* F8 S1 Si1 (R3): r²SCAN+rVV10 volume 14.2 Å³/atom
* In4AlN5 (Cmc21): r²SCAN+rVV10 volume 14.2 Å³/atom
* B7 Cs1 F11 N7 Si1 Sn3 (P1): HSEsol volume 15.1 Å³/atom
* Ac4 As1 S3 (Cmmm): r2SCAN meta-GGA volume 29.6 Å³/atom
* Al3 O16 Ti8 (P-4m2): r2SCAN meta-GGA volume 10.7 Å³/atom
* Ag1 Al4 K2 Na1 S8 (P21/c): r²SCAN+rVV10 volume 22.5 Å³/atom
* Ti2MoSi2N6 (P-3m1): r2SCAN meta-GGA volume 10.4 Å³/atom
* Ga2 Pb13 Y5 (Pm): r2SCAN meta-GGA volume 27.5 Å³/atom
* B4 Os4 Sr1 (P42/n): r2SCAN meta-GGA volume 12.9 Å³/atom
* Al1 Co2 Ge2 (P-3m1): r²SCAN+rVV10 volume 13.1 Å³/atom
* Al8 Hf6 Ta3 Ti3 W1 (Cmm2): DFT (PBEsol) volume 17.4 Å³/atom
* Al1 Be3 N3 (P63/mmc): HSE06 hybrid DFT volume 7.1 Å³/atom